With r2SCAN+rVV10, we obtain for AgHg2AlTe4 [I-42m] (pressure: 1.5 GPa) a volume of 31 Å³ per atom.